Computed values

DFT (PBE) run on Mo3Nb2 (C2/m), (100) surface, 19.6 Å thin film finished: DOS within ~0.2 eV of E_F = 0.652 states/eV per atom
PBEsol0 run on ZnCd2S3 (Imm2), P_S (next to 2 Cd and 2 Zn), 1 in every 15 substituted (remark: doubtful) finished: theoretical width of the largest electronic gap close to E_F = 1.206 eV